Calculated properties

Q: What does HSE06 ΔSCF give for a Si atom (bonded to 4 O at 1.56 to 1.67 Å; 4.1 Å from the defect's centre; 0.4 Å into the amorphous SiO2 from the interface) at interstitial O (charge 0; 1.3 Å into the amorphous SiO2 from the interface) in a stack of interface model of orthorhombic HfO₂(100) on a-SiO₂ (remark: atoms' shifts narrowly missed their lab check; one small model of the interface; the frozen core made Si's shifts 12% too large in test molecules)?
A: The defect-induced shift in the Si 2p binding energy of the same atom is 0.02 eV.